crystal & space group & method & result \\
\hline
N3Ti4 & I4/mmm & AM05 & density of states within about 0.4 eV of the Fermi level 0.525 states/eV per atom \\
Li2CdSiSe4 & I-42m & PET-OMAD-S (machine-learned potential) & formation energy -0.80 eV per atom \\